Computed values

Task: estimate the PBEsol result for YLa2Ga3 in P4/mmm, #123.
Answer: compression modulus 63 GPa

Q: What does MACE-MPA-0 (machine-learned potential) give for Ti6Ga2N in I4/mmm, #139 (remark: doubtful)?
A: The compression modulus is 137 GPa.

Q: What does PET-OMat-S (machine-learned potential) give for Nb2WVC4 in P3m1, #156?
A: The compression modulus is 299 GPa.

Task: estimate the r2SCAN result for Al5P4As in I-4m2, #119.
Answer: compression modulus 88 GPa

Task: estimate the HSE06+D3(BJ) result for TiMoS3Se in P3m1, #156.
Answer: compression modulus 63 GPa

Q: What does PBEsol give for AuCuZn4 in C2/m, #12?
A: The compression modulus is 125 GPa.

Q: What does r2SCAN give for ScSn2NbO6 in Amm2, #38?
A: The compression modulus is 97 GPa.

Q: What does PBEsol+U+D3(BJ)-ATM give for VNO5 in P4/nmm?
A: The compression modulus is 83 GPa.

Q: What does PBEsol give for LuAgOSe in P4/nmm, #129?
A: The compression modulus is 90 GPa.

Q: What does HISS give for TiRhAl5 in P4/mmm, #123?
A: The compression modulus is 130 GPa.

Q: What does PET-OMat-S (machine-learned potential) give for CsRb3Te2 in P-4m2?
A: The compression modulus is 11 GPa.

Q: What does PET-MAD-S 1.6 (machine-learned potential) give for Mg2Zn2STe2Se in Pm, #6?
A: The compression modulus is 48 GPa.